Calculated properties

Q: What does RPBE give for GeSi3C4 (Pm)?
A: The computed VBM–CBM gap is 0.00 eV.

Q: What does DFT (LDA) give for InGaAsSb (R3m)?
A: The V/N is 28.0 Å³/atom.

Q: What does MACE-MPA-0 (machine-learned potential) give for Ca2OsKO6 (Fm-3m)?
A: The E_form is -1.73 eV per atom.

Q: What does DFT-PBE give for Fe3Hf2Si2P2 (Cmce)?
A: The V/N is 13.1 Å³/atom.